Crystal, Symmetry, System, Functional, Volume [Å³ per atom]
In5BAlP7, R3m, -, DFT (PBEsol), 22.7
Ba6Bi3N2, I4/mmm, -2% uniaxial deformation along [110], DFT (r2SCAN), 37.4
TaNbAs2, Imm2, -1.2% biaxial strain in the (001) plane, hybrid DFT (HSE06), 16.9
Ba2Ag2Zn4GaPb, C2, -, DFT (PBEsol), 23.1